SrCaSb (space group I4/mmm), (100) surface, 9.7 Å film by hybrid DFT (HSE06) => IP 2.65 eV
Sc2IrNi3 (space group R-3m) by hybrid DFT (HSE06) => bulk modulus K 172 GPa
InGa2N2As (space group No. 156), neutral gallium vacancy (next to 4 As), 48-atom supercell, elemental reference states by r²SCAN+D4 (remark: doubtful) => formation energy 0.20 eV
WIr2Ga (space group P4/mmm), (110) surface, 10.0 Å film by HSEsol+SOC => theoretical bandgap 0.00 eV
NiTa2Se6 (space group No. 12), nanosheet, 2L by rVV10 => work function 5.26 eV
RuRhPtAl3 (space group No. 38), (010) slab, 4.2 Å thick film by PBEsol+DMFT => theoretical bandgap 0.00 eV
SnGeS2Se2 (space group No. 8) by r²SCAN+D3(BJ) => average volume per atom 22.9 Å³/atom
Ti3Sn (space group No. 223), neutral titanium on the tin site, supercell of 32 atoms, under tin-rich conditions by PET-OMAD-S (machine-learned potential) => formation energy 1.89 eV
MgLa2Y (space group No. 12), (100) slab, 13.1 Å thick film by HISS => density of states N(E) averaged over approximately EF ± 0.2 eV 0.978 states/eV per atom
PdAu8, (110)-oriented slab, ~12 Å thick ({100} of the parent cubic lattice), outermost Au replaced by Pt by DFT (r2SCAN) => work function 5.85 eV
K2PbO2 (space group No. 2), substitutional nitrogen impurity at the oxygen site (site 1 of 4), 1/16 substitution by DFT (PBEsol) => ΔE_sub 5.04 eV
Ge2SbTe4 (space group No. 12), (110) slab, 11.6 Å thick film by DFT (r2SCAN) => surface energy σ 0.19 J/m²
VW (space group No. 65), (100) slab, 7.7 Å thick film by PBEsol+DMFT => theoretical bandgap 0.00 eV
Ni2CuBi4 (space group No. 11), substitutional lithium impurity at the copper site, 1/4 substitution by WC => density of states N(E) averaged over approximately EF ± 0.4 eV 0.408 states/eV per atom
Y2ZnSi (space group No. 12) by DFT (r2SCAN) => density of states N(E) averaged over approximately EF ± 0.4 eV 0.460 states/eV per atom, shear modulus (VRH average) 35.96 GPa, Young's modulus (Voigt–Reuss–Hill average) 92.71 GPa, νH 0.289, longitudinal sound velocity vl (polycrystalline) 4.852 km s⁻¹, transverse elastic wave velocity in the polycrystal 2.644 km s⁻¹
NiIn2GeO6 (space group R3), neutral Ge-on-Ni antisite, 40-atom cell by r²SCAN+rVV10 => M_tot per cell 6 μ_B, maximum local spin moment 1.676 μ_B
CaPd4Sn2 (space group No. 140) by DFT (PBEsol) => E_f -0.69 eV/atom
Mg2ScPd3 (space group No. 123), neutral palladium vacancy (next to 4 Mg, 6 Pd and 4 Sc), 24 atoms per supercell by r²SCAN+SOC => density of states N(E) averaged over approximately EF ± 0.4 eV 0.452 states/eV per atom
4H-Ag (space group No. 194), substitutional tin (site 1 of 2), 1/36 substitution by mBEEF (remark: doubtful: it includes the strain energy of another functional's geometry) => ΔE_sub -0.46 eV
Mn3FeCoPd2Ni (space group No. 12) by hybrid DFT (HSE06) (remark: doubtful: it includes the strain energy of another functional's geometry) => E_f -0.39 eV/atom
La13Zn2 (space group No. 2), neutral lanthanum self-interstitial, supercell of 30 atoms, under lanthanum-rich conditions by r²SCAN+D4 => formation energy 0.78 eV
Ga3Al2B3P8 (space group No. 16), neutral boron vacancy (site 3 of 3), 32-atom supercell, elemental reference states by DFT (PBEsol) => formation energy 2.73 eV
MgTiN2 (space group No. 166), (11-20) slab, 13.5 Å thick film by r²SCAN+D3(BJ)-ATM => IP 4.16 eV
Sr4P2ClBr (space group No. 10) by v2-sregTM (remark: doubtful) => directionally averaged hole effective mass (harmonic mean) 0.945 m₀